{"formula": "a-Ga-Zn-O (cation ratio Ga:Zn = 5:1)", "case": "Ga atom (neighbours O at 1.83, 1.86 and 2.02 Å; H at 1.95 Å; nearest metal Ga at 2.59 Å; 1.85 Å from the defect) with the most spin in its sphere at an O vacancy holding one H (charge 0; as H on metal; the missing O was bonded to 3 Ga; nearest metals Ga at 1.8 Å, Ga at 1.9 Å, Ga at 2.5 Å, Ga at 3.0 Å and Zn at 3.0 Å)", "xc": "HSE06 on r2SCAN geometries", "remark": "a learned potential made the glass; this form is never the stable one in HSE06", "net s spin on the atom (in its PAW sphere) [electrons]": 0.083, "net p spin on the atom (in its PAW sphere) [electrons]": 0.104, "net d spin on the atom (in its PAW sphere) [electrons]": 0.014}